DFT results

Formula & System & Method & Remark & Core-level Zn 2p binding-energy shift (relative to its element's mean in the defect-free film) [eV] \\
\hline
InGaZnO4 in the amorphous phase & Zn atom (neighbours O at 1.99, 2.01, 2.08 and 2.08 Å; nearest metal Ga at 2.86 Å; 2.27 Å from the defect) at an O vacancy (charge +2; the missing O was bonded to 1 Ga and 2 Zn; nearest metals Zn at 2.3 Å, Zn at 3.0 Å, Ga at 3.4 Å, Zn at 3.5 Å and Ga at 3.6 Å) & r2SCAN ΔSCF & not checked against measurements; a learned potential made the glass; includes a lasting rearrangement of the glass; without the cell's charged background, about 0.2 eV higher per unit of positive charge & 0.97 \\